Computed values

At the G0W0 with the Bethe-Salpeter equation (from r2SCAN) level, tetragonal zircon BiVO4 [I41/amd] shows a calculated optical band gap (G0W0-BSE) of 3.69 eV, a lowest zero-momentum exciton energy EX (G0W0/BSE) of 3.70 eV and a calculated exciton binding energy included in the optical gap of 0.46 eV.
At the G0W0 with the Wannier-Mott model (from r2SCAN) level, Mg2AlGe2P5 [C2221] (remark: estimated for the indirect exciton, with the direct one at 2.45 eV, and with the binding by the Wannier-Mott model) shows a calculated optical band gap (G0W0-BSE) of 2.31 eV.
According to G0W0 with the Bethe-Salpeter equation (from r2SCAN), Ca2Ti3O8 [C2/m] (remark: estimated for the indirect exciton, with the direct one at 4.21 eV) has a calculated optical band gap (G0W0-BSE) of 4.03 eV.
According to G0W0 with the Bethe-Salpeter equation (from r2SCAN), orthorhombic perovskite CaHfO3 has a calculated optical band gap (G0W0-BSE) of 6.35 eV, a lowest zero-momentum exciton energy EX (G0W0/BSE) of 6.35 eV and a calculated exciton binding energy included in the optical gap of 0.53 eV.
According to G0W0 with the Bethe-Salpeter equation (from r2SCAN), HfGeO4 [I41/a] (remark: estimated for the indirect exciton, with the direct one at 6.42 eV) has a calculated optical band gap (G0W0-BSE) of 6.30 eV.
According to G0W0 with the Bethe-Salpeter equation (from r2SCAN), BaLaMgSbO6 [Pc] has a calculated optical band gap (G0W0-BSE) of 5.50 eV, a lowest zero-momentum exciton energy EX (G0W0/BSE) of 5.57 eV and a calculated exciton binding energy included in the optical gap of 0.44 eV.
At the G0W0 with the Bethe-Salpeter equation (from r2SCAN) level, Hf2ZrGeO8 [I-42m] shows a calculated optical band gap (G0W0-BSE) of 5.65 eV, a lowest zero-momentum exciton energy EX (G0W0/BSE) of 5.71 eV and a calculated exciton binding energy included in the optical gap of 0.85 eV.
According to G0W0 with the Bethe-Salpeter equation (from r2SCAN), CaAl2ThO6 [Pmn21] has a calculated optical band gap (G0W0-BSE) of 7.85 eV, a lowest zero-momentum exciton energy EX (G0W0/BSE) of 7.91 eV and a calculated exciton binding energy included in the optical gap of 0.75 eV.
According to G0W0 with the Bethe-Salpeter equation (from r2SCAN), Zn15Hf16RuO48 [R3] has a calculated optical band gap (G0W0-BSE) of 2.31 eV and a calculated exciton binding energy included in the optical gap of 1.08 eV.
According to G0W0 with the Bethe-Salpeter equation (from r2SCAN), Y8AgIn7O24 [P-1] has a calculated optical band gap (G0W0-BSE) of 1.48 eV and a calculated exciton binding energy included in the optical gap of 0.94 eV.
According to G0W0 with the Bethe-Salpeter equation (from r2SCAN), Ca3Cd2O5 [Immm] (remark: estimated for the indirect exciton, with the direct one at 3.82 eV) has a calculated optical band gap (G0W0-BSE) of 3.46 eV.
According to G0W0 with the Bethe-Salpeter equation (from r2SCAN), Y11AgNb3ReO28 [P1] has a calculated optical band gap (G0W0-BSE) of 1.16 eV and a calculated exciton binding energy included in the optical gap of 0.84 eV.